DFT results

Within PET-MAD-S 1.6 (machine-learned potential), Cs3KSe6 in Cm is found to have a formation energy of -1.0 eV/atom.

Within DFT (PBE), fluorite-type cobalt disilicide (111) (9.2 Å slab) is found to have a work function Φ of 5.1 eV. Experimentally, CoSi2 (Fm-3m) has a work function of 4.55 eV (polycrystal).